With HISS, we obtain for the (11-20) surface of WMoAl2N4 (space group P3m1) (4.5 Å film) (remark: doubtful: it includes the strain energy of another functional's geometry) a surface energy per unit area of 1.7 J m⁻².
Calculations on Fe3InSnPb (space group Amm2) with GGA-PBEsol yield a magnetic moment of 0.9 μ_B/atom.
With PET-MAD-S 1.6 (machine-learned potential), we obtain for the (311) surface of PtAg3 (space group Pm-3m) (4.8 Å film) a surface energy per unit area of 1.3 J m⁻².
With HSE, we obtain for the Sn2HgBi2 (001) surface (space group P-1) (slab thickness = 11.5 Å) a vacuum work function of 4.1 eV.